Within PBEsol, Sc substituting for Pd (Sc_Pd) in L12 FePd₃ (1 out of 24) is found to have a mean density of states in a window of roughly ±0.4 eV centred on E_F of 0.985 states/eV per atom, a degree of spin polarisation around E_F of -55.72 %, a net spin magnetization integrated over the cell of 31.85 Bohr magnetons and a largest local magnetic moment (spin contribution) of 3.292 Bohr magnetons. Within r2SCAN+D3(BJ), P substituting for Te (P_Te) in BiLaTeY [R3m] (1 out of 7) is found to have a mean density of states in a window of roughly ±0.4 eV centred on E_F of 0.405 states/eV per atom. Within HSEsol, C₂SbSc₃ [P6₃/mmc] is found to have a mean density of states in a window of roughly ±0.4 eV centred on E_F of 0.425 states/eV per atom. Cl substituting for B in YRh3B2 [P6/mmm] (1 in 12) was studied in PBEsol, where its mean density of states in a window of roughly ±0.4 eV centred on E_F equals 0.378 states/eV per atom. Within HISS, FeGa₈Ir₄Mn [C2/m] is found to have a mean density of states in a window of roughly ±0.4 eV centred on E_F of 0.213 states/eV per atom, a degree of spin polarisation around E_F of -24.49 % and a largest local magnetic moment (spin contribution) of 4.110 Bohr magnetons. Al₂HfTi [P4/mmm] was studied in vdW-DF-cx, where its mean density of states in a window of roughly ±0.4 eV centred on E_F equals 0.805 states/eV per atom. Within r2SCAN, Mg substituting for Mn (Mg_Mn) in Co₂MnMo [P4/mmm] (1 out of 8) (remark: doubtful) is found to have a mean density of states in a window of roughly ±0.4 eV centred on E_F of 0.715 states/eV per atom, a degree of spin polarisation around E_F of -1.64 %, a net spin magnetization integrated over the cell of 6.271 Bohr magnetons and a largest local magnetic moment (spin contribution) of 3.368 Bohr magnetons. Within PBEsol, a neutral Ba vacancy (next to 3 Au) in Ba8Au5Ag [I-4] (28-atom cell) is found to have a mean density of states in a window of roughly ±0.4 eV centred on E_F of 0.737 states/eV per atom. Within HSEsol, the neutral H interstitial (Hᵢ) in Al₅Ir [I4/mcm] (24-atom supercell) is found to have a mean density of states in a window of roughly ±0.4 eV centred on E_F of 0.193 states/eV per atom. Within r2SCAN+rVV10, HfMg₃Zr₁₂ [P4/mmm] is found to have a mean density of states in a window of roughly ±0.4 eV centred on E_F of 1.050 states/eV per atom. Within rMS-RPBEl, MgLa7 [Fm-3m] is found to have a mean density of states in a window of roughly ±0.4 eV centred on E_F of 1.303 states/eV per atom. S substituting for Se (S_Se) (3-fold site) in GaMo₄Se₈ [I4̄m2] (1 out of 16) was studied in r2SCAN (remark: doubtful: the cells may differ in a second way, such as a distortion that only some of them made, so their differences needn't come from the stated change), where its mean density of states in a window of roughly ±0.4 eV centred on E_F equals 0.280 states/eV per atom, its degree of spin polarisation around E_F equals -15.93 %, its net spin magnetization integrated over the cell equals 2 Bohr magnetons and its largest local magnetic moment (spin contribution) equals 0.218 Bohr magnetons. Pd substituting for Cu (Pd_Cu) (13-fold site) in Cu₇Ni₂ [P6̄2m] (14.3% Pd-doped) was studied in PBEsol, where its mean density of states in a window of roughly ±0.4 eV centred on E_F equals 0.757 states/eV per atom. Within optB86b-vdW, BaMgGa4 [P6/mmm] is found to have a mean density of states in a window of roughly ±0.4 eV centred on E_F of 0.471 states/eV per atom. Within PBEsol, neutral antisite Ga on the Y sublattice (Ga_Y) in Ga₂NiRh₄Y [P4/mmm] (32-atom supercell) is found to have a mean density of states in a window of roughly ±0.4 eV centred on E_F of 0.727 states/eV per atom, a degree of spin polarisation around E_F of -27.71 %, a net spin magnetization integrated over the cell of 5.18 Bohr magnetons and a largest local magnetic moment (spin contribution) of 0.681 Bohr magnetons. Within PBEsol, I substituting for Br (I_Br) in Br₆Na₃Sm [R3̄] (8.33% I-doped) is found to have a mean density of states in a window of roughly ±0.4 eV centred on E_F of 0.681 states/eV per atom, a degree of spin polarisation around E_F of 93.51 %, a net spin magnetization integrated over the cell of 10 Bohr magnetons and a largest local magnetic moment (spin contribution) of 5.223 Bohr magnetons. Within r2SCAN, a neutral Al vacancy defect (Va_Al) in AlC₄TiV₂ [P1̄] (32-atom supercell) is found to have a mean density of states in a window of roughly ±0.4 eV centred on E_F of 0.279 states/eV per atom. A neutral Ni-on-Cr antisite in Cr4NiGaS8 [F-43m] (28-atom cell) was studied in r2SCAN (remark: doubtful), where its mean density of states in a window of roughly ±0.4 eV centred on E_F equals 0.182 states/eV per atom, its degree of spin polarisation around E_F equals 11.83 %, its net spin magnetization integrated over the cell equals 22.07 Bohr magnetons and its largest local magnetic moment (spin contribution) equals 2.903 Bohr magnetons. Sn6Ge9Si [Cm] was studied in PBEsol (remark: doubtful: it relaxed to a cell whose proportions differ from the given one's by over 8%), where its mean density of states in a window of roughly ±0.4 eV centred on E_F equals 0.144 states/eV per atom. W substituting for Zr in Hf3ZrRh2 [P4mm] (1 in 4) was studied in LDA, where its mean density of states in a window of roughly ±0.4 eV centred on E_F equals 0.734 states/eV per atom. Within r2SCAN, a neutral Y vacancy defect (Vac_Y) in Cu₃ScY₂ [P4/mmm] (24-atom supercell) is found to have a mean density of states in a window of roughly ±0.4 eV centred on E_F of 0.742 states/eV per atom. Within PBEsol, Au₁₅Ca₁₂Ga [R3̄] is found to have a mean density of states in a window of roughly ±0.4 eV centred on E_F of 0.450 states/eV per atom. Ce2CuPtIn [Pmc21] was studied in HSE06 (remark: doubtful: the average over energy may be far from the value at the Fermi level itself, and can even change the other way), where its mean density of states in a window of roughly ±0.4 eV centred on E_F equals 1.162 states/eV per atom. Within mBEEF, K substituting for Hf (13-fold site) in Hf3Te2 [I4/mmm] (1 in 15) is found to have a mean density of states in a window of roughly ±0.4 eV centred on E_F of 0.501 states/eV per atom.